DFT results

compound  symmetry  system  method  remark  result
reaction Hf(MeCp)2(NH3)* → Hf(MeCp)2(NH2)* + H* on Hf/N-terminated HfN(100)  -  -  r²SCAN+rVV10//rev-vdW-DF2  the same calculation in rev-vdW-DF2 missed its lab check  forward activation barrier from the adsorbed reactant 0.49 eV
amorphous In-Ga-Zn-O (In:Ga:Zn = 4:1:1)  -  O atom (bonded to 2 In and 1 Ga at 1.83 to 2.12 Å), quenched sample no. 6, free of defects  r²SCAN  such values missed their lab check; a learned potential made the glass  ¹⁷O C_Q 6.26 MHz; asymmetry parameter η of the electric field gradient tensor 0.37
interfacial As dangling bond (two Ga and one As back-bond) in Al₂O₃ on As-terminated GaAs(001)  -  1.2 Å into the GaAs from interface 1, the upper As-terminated (001) face of GaAs against Al2O3, total charge 0, reaction: among the atoms of As• + HCl, a step that breaks Cl-H and forms As-H  HSE06  one path at one site in one model; not checked against measurements  energy of the initial state relative to the neutral passivated site alone and a free H atom -1.18 eV; energy of the final state relative to the neutral passivated site alone and a free H atom -2.93 eV
surface reaction SiH₂I₂_ad → SiH₂I_ad + I_ad on Si-terminated Mo₃Si(110) in the presence of 7.4 coadsorbed Br per nm²  -  lateral cell area: 1.35 nm²  RPBE//rev-vdW-DF2  the layer rearranges into a higher form than its reference, and a lower one may exist  reverse reaction barrier with respect to separately adsorbed products 0.64 eV
amorphous HfO2 with 6.7 OH per nm², then modified (added HCl: 0.8 per nm²)  -  recoil ejection of HfCl from the surface, single trajectory, recoil energy 20.41 eV, whole HfCl group kicked along the outward surface normal, 6 Hf–O bonds to the surface, group's Hf atom 3.26 Å below the topmost atom, 1.19 nm² cell, 0 K  r²SCAN molecular dynamics  may be off, as the trajectory didn't conserve energy well; a learned potential made the glass  θ of ejected HfClO(OH) (from the normal, on clearing the surface) 24 °; lateral kinetic energy of HfClO(OH) as it clears the surface 0.35 eV; rovibrational kinetic energy of HfClO(OH) as it clears the surface 0.97 eV; kinetic energy in the slab upon escape of the HfClO(OH) species 2.88 eV; largest slab-atom displacement at the moment the ejected HfClO(OH) comes clear 4.61 Å
tetragonal (P42/nmc) ZrO2 with Se on 3.12% of the anion sites  -  stress-free, Zr32O62Se2 cell  HSE06 on r²SCAN+rVV10 geometries  not checked against measurements; the tetragonal cell is distorted, and is tetragonal only on average  computed E_gap (counting any defect levels) 3.38 eV
amorphous Ga-Zn oxide (Ga:Zn = 5:1)  -  O atom (bonded to 2 Ga and 1 Zn at 1.82 to 2.06 Å), defect-free, quenched sample 7  HSE06 on r²SCAN geometries  such values missed their lab check; a learned potential made the glass  ¹⁷O C_Q 4.65 MHz
hexagonal La₂O₃(0001), initially bare, with 0.8 O per nm² each replaced by 2 Cl  -  A = 1.20 nm² per surface cell  r²SCAN+rVV10  -  q_Cl from Bader charge analysis, averaged over added Cl with 3 La in the first coordination shell -0.78 e; d_Cl-La (avg.), added Cl bound to 3 La 3.010 Å
an O vacancy with added N near the interface of amorphous SiO2 on amorphous InGaZnO4 (model 2)  -  1.3 Å into the amorphous InGaZnO4 from interface 2  HSE06  one site in one model; shallow levels aren't counted; the defect moves or rebonds away from this site; includes a wider rearrangement of the stack; a more oxidized form may be more stable  thermodynamically stable charge state with EF at the valence band maximum of amorphous InGaZnO₄ 5 e
InGaZnO4  P2/m  W on In's site next to interstitial O, with its cations ordered, on the In site with 6 O neighbours at a mean 2.19 Å, net spin 0 μB at charge +3 and 1 μB at charge +2, in a metastable form at charge +2  r²SCAN  one charge is never the lowest (negative U); this method missed its lab check  (+3/+2) level relative to the valence band maximum 1.37 eV; (+3/+2) level's depth below the conduction band minimum 0.42 eV
GeTe  R3m  polar rhombohedral structure, in biaxial tension in (11-20), equal strains in the plane, free along its normal  r²SCAN  past the first instability in r2SCAN  stiffness of the softest long-wavelength acoustic mode at 8% biaxial strain -3.4 GPa; stiffness of the softest long-wavelength acoustic mode at 10% biaxial strain -5.6 GPa
AlAs (F-43m) with Te on 6.25% of the As sites (1.4×10²¹ cm⁻³)  -  periodic array of neutral dopants, at the undoped r2SCAN lattice, no spin-orbit coupling  LAK on r²SCAN geometries  not checked against measurements  number of free electrons per dopant atom 1
wet-chemical Ge-Si bond oxidation in SiGe (Ge(OH)₃-SiH₃ cluster) by aqueous H₂O₂ containing HF  -  nonconcerted oxidation, 3 additional explicit H₂O, 1 M preformed etchant complex  ωB97M-V/SMD//B3LYP-D4  this method missed its lab check  electronic energy of the fourth transition state relative to the separated reactants (Ge-O forms, O-O breaks and 2 H transfers) 0.9 kJ/mol; relative electronic energy of the product complex (separated reactants set to zero) -492.1 kJ/mol
gas-phase reaction of cobalt acetylacetonate, Co(acac)2, with atomic oxygen to form Co(CH3C(O)CHC(CH2)O)(acac) and OH  -  acac: acetylacetonate  transition-state theory with Eckart tunneling on PW6B95-D3(BJ)//ωB97X-D3(BJ)  not checked against measurements; the pair may be trapped as a complex  log10 of the rate constant in cm³ molecule⁻¹ s⁻¹ (100 °C, sextet path, high-pressure limit) -13.7; log10 of the rate constant in cm³ molecule⁻¹ s⁻¹ (200 °C, sextet path, high-pressure limit) -13.5; log10 of the rate constant in cm³ molecule⁻¹ s⁻¹ (300 °C, sextet path, high-pressure limit) -13.2; log10 of the rate constant in cm³ molecule⁻¹ s⁻¹ (400 °C, sextet path, high-pressure limit) -13.1
the gas-phase reaction Ru(CO)4(PF3) → Ru(CO)3(PF3) + CO  -  -  a collision-limit estimate on PBE0-D3(BJ)  not checked against measurements  log10 of an upper bound on the high-pressure rate constant in s⁻¹ at 200 °C 1.2
monoclinic ZrO2  P21/c  Ge on Zr's site next to Y on Zr's site, charge 0, spin 1/2, about C1 symmetry, nucleus: Zr with 7 O at 2.02 to 2.36 Å, 2.12 Å from the atom with the most spin  r²SCAN on HSE06 geometries  a lower, rearranged state exists; the isotropic part lacks core polarization; in a test radical the isotropic part was over 25% off the all-electron value  b(⁹¹Zr) (axial hf coupling, A∥ = a + 2b) -0.90 MHz
Al₃Ti  I4/mmm  substrate-free layer, 2.97 nm thick, parallel to the (112) plane, D022 structure, 13 atomic planes, 300 K, transport direction [111̄]  RPBE on rescaled r²SCAN geometries  not checked against measurements; functionals differ widely on its moments  Sharvin conductance per unit width with EF shifted by -0.2 eV 16.6 G₀/nm; Sharvin conductance per unit width with EF shifted by -0.1 eV 14.8 G₀/nm; Sharvin conductance per unit width with EF shifted by +0.1 eV 12.9 G₀/nm; Sharvin conductance per unit width with EF shifted by +0.2 eV 12.0 G₀/nm
O interstitial in amorphous In-Ga-Zn-O (In:Ga:Zn = 4:2:3)  -  at a site where it rests at charge 0 as a peroxide ion, with O bonded to In at 2.14 Å, In at 2.25 Å, In at 2.34 Å, and O bonded to In at 2.15 Å  DD-PBE0  a learned potential made the glass; not checked against measurements, and a related check on crystals missed; a single hole may be bound too weakly; one site in one model  (0/−1) level's depth below the conduction band minimum 0.61 eV; (0/−1) level relative to the valence band maximum 2.45 eV
HCO adsorbed on Al-terminated D023-ZrAl3(110)  -  -  rev-vdW-DF2  -  total net Bader charge summed over the adsorbate atoms -1.69 e; adsorption-induced work function shift Δφ for a surface area of 1.47 nm² per adsorbate 0.00 eV; highest adsorbate normal-mode frequency (harmonic approximation) 2964 cm⁻¹
CoAl  Pm3̄m  randomly distributed substitutional Al on Co sites, defect site fraction 11.8/100 overall, 24% on Co sites, spin-polarized with FM initial guess  PBEsol  -  g(EF), electronic density of states per atom at the Fermi level 0.46 states/(eV atom)
adsorbate-free Mo (110) facet  -  surface Mo atom (bonded to 10 Mo, and to 2 C of the adsorbate; 0.2 Å above the adsorbate-free surface's top heavy atom; one of 2 alike) beside intact adsorbed MgCp2, coverage = 0.89/nm2  r²SCAN on r²SCAN+rVV10 geometries  partly dissociated, with a bond stretched by over 18%  ground-state QTAIM charge of Mo 0.20 e; final-state Bader charge of Mo, including the core-hole charge -0.25 e; highest minus lowest initial-state Mo 3d5/2 core-level shift (CLS) among like atoms 0.07 eV
non-crystalline HfO₂ layer over a non-crystalline In₃GaZn₂O₈ underlayer  -  O vacancy with added 2 H (charge +4; at the interface; nearest its centre are O at 1.6 Å, In at 1.7 Å and O at 2.3 Å) in a stack  PBEsol on HSE06 geometries  atoms' shifts narrowly missed their lab check; one small model of the interface; includes a wider rearrangement of the stack; the passivant doesn't stay bonded at the defect  defect-induced initial-state O 1s CLS of a single atom at 1.6 Å from the centre of the defect 1.34 eV; defect-induced initial-state In 3d CLS of a single atom at 1.7 Å from the centre of the defect 0.97 eV; defect-induced initial-state O 1s CLS of a single atom at 2.3 Å from the centre of the defect 1.35 eV; defect-induced initial-state Hf 4f CLS of a single atom at 2.3 Å from the centre of the defect 0.78 eV; defect-induced initial-state O 1s CLS of a single atom at 2.6 Å from the centre of the defect 0.70 eV; defect-induced initial-state O 1s CLS of a single atom at 2.7 Å from the centre of the defect 0.99 eV
pristine (101̄0) surface of wurtzite ZnO  -  ordered monolayer of the thiol C11H24OS (R-SH → RS* + H*, R = 11-hydroxyundecyl, H* on a surface anion)  BEEF-vdW on rev-vdW-DF2 geometries  this kind of calculation missed its lab check  energetically most favorable coverage on a per-molecule basis (out of 2.98, 3.98 and 4.47) 2.98 molecules/nm²
N substituting for O near the a-HfO₂/a-InGaZn₄O₇ interface  -  0.7 Å from interface 2 in a-HfO₂, coordinated by 3 Hf  TASK  one site in one model; a metastable level in HSE06; the defect moves or rebonds away from this site; includes a wider rearrangement of the stack; not converged with the cell's size; its depth differs with its charge; the same calculation in HSE06 missed its lab check  Et − Ev (+4/+3), a-InGaZn₄O₇ 1.62 eV
Ni  Fm3̄m  sulfur at an interstitial site, ferromagnetic state, most favorable site, S–Ni coordination number 6, S from gaseous S₂  PBEsol on rescaled RPBE geometries  not checked against measurements  E_sol (no ZPE) 0.97 eV; solution energy including RPBE zero-point energy 1.03 eV
bixbyite In₂O₃  -  pair made of a magnesium-on-indium substitution and a zirconium-on-indium substitution, charge +1, spin 1/2, on the In site with 6 O at a mean 2.18 Å and the In site with 6 O at a mean 2.19 Å, about C1 symmetry, nucleus: Mg with 6 O at 2.12 to 2.20 Å, part of the defect, 2.19 Å from the atom with the most spin  DD-PBE0 on HSE06 geometries  -  ²⁵Mg NQCC 6.14 MHz; ∫(ρ↑ − ρ↓) dV over the atom's Voronoi cell -0.004 electrons
otherwise bare GaSb(110)  -  reaction CH3* → CH2* + H* (decomposition of an adsorbed fragment; the group's H moves to a surface Ga atom that is two bonds from its site, and its C atom bonds to a surface Sb atom that is bonded to its site) at two bonded surface atoms (Ga-CH3 and Sb-H), lateral cell area of 1.58 nm²  r²SCAN+rVV10  this method missed its lab check on barriers; a structure isn't fully relaxed  activation energy barrier (Ea) 3.20 eV; Ea,rev 1.98 eV
amorphous In-Ga-Zn-O (In:Ga:Zn = 3:2:1)  -  Ga atom (neighbours O at 1.88, 1.94, 1.99, 2.14 and 2.19 Å; H at 1.73 Å; nearest metal In at 2.89 Å; 1.73 Å from the defect) at interstitial H (charge -1; as H on metal; nearest metals Ga at 1.7 Å, Ga at 1.9 Å, Ga at 2.8 Å, Ga at 2.9 Å and In at 3.3 Å)  r²SCAN  such values missed their lab check; a learned potential made the glass; usually not the lowest form at this charge  ⁷¹Ga quadrupole coupling C_Q (eQV_zz/h) -20.4 MHz; asymmetry parameter η of the electric field gradient tensor 0.41
diamond cubic Si  Fd-3m  Pt on Si's site next to Se on Si's site, in its lowest form at each charge  HSE06  -  relaxation volume for q = +1, EF at the VBM 2.4 Å3; relaxation volume (charge state +1, electron reservoir at the CBM) -0.5 Å3; biaxial strain coefficient of the defect formation energy ((001) plane, tensile positive), lowest value over all orientations, charge state +1, Fermi energy at the valence-band edge -68 meV/%; (dE_f/dε_∥)_max over orientations, (001) biaxial strain, tension positive, q = +1, EF = E_VBM 6 meV/%; strain derivative of the defect formation energy for uniaxial stress along [110] (tensile strain positive), charge state +1, EF at the VBM, minimum over defect orientations -57 meV/%; maximum strain derivative of the defect formation energy over orientations, uniaxial tension along [110], charge state +1, Fermi level at the VBM 63 meV/%
single antimony adatom at the B-type step edge, with its triangular microfacet, on iridium (111)  -  -  transition-state theory on PBEsol with r²SCAN+rVV10's prefactor  the same calculation in r2SCAN+rVV10 missed its lab check on barriers  hop frequency per pathway along the bottom of the step at 25 °C 3.2 s⁻¹; hop frequency per pathway along the bottom of the step at 100 °C 710 s⁻¹; hop frequency per pathway along the bottom of the step at 250 °C 330000 s⁻¹; hop frequency per pathway along the bottom of the step at 400 °C 1e+07 s⁻¹
Ga-Zn-O in the amorphous phase (Ga:Zn at. ratio 1:2)  -  O atom (neighbours Ga at 1.81 Å (which has 4 O), Zn at 1.92 Å (4 O), Zn at 1.94 Å (4 O)), pristine, quenched model 1, 1 eV broadening, energies calibrated against the measured ZnO peak  r²SCAN with a full core hole  not checked against measurements; a learned potential made the glass  σ_peak (O K-edge absorption, 1st of 3 peaks) 0.92 Mb; oxygen K-edge photoabsorption cross section at peak 2 of 3 0.87 Mb; O K-edge absorption cross section at the 3rd of 3 peaks 0.63 Mb
amorphous In-Ga-Zn oxide (In:Ga:Zn = 5:1:6)  -  O atom (bonded to 1 In and 2 Zn; 3.81 Å from the defect) at interstitial H (charge +1; as a hydroxyl; nearest metals Ga at 2.4 Å, In at 2.6 Å, Zn at 2.9 Å, In at 3.1 Å and In at 3.2 Å)  LAK on r²SCAN geometries  such values missed their lab check; a learned potential made the glass; the sign means little, as η is near 1  ¹⁷O C_Q -2.97 MHz